At the LDA level, ordered Ta₀.₅Nb₀.₅Al₃ (C2/m) shows a mean distance d_avg of the 12 nearest atoms from the Ta site of 2.791 Å.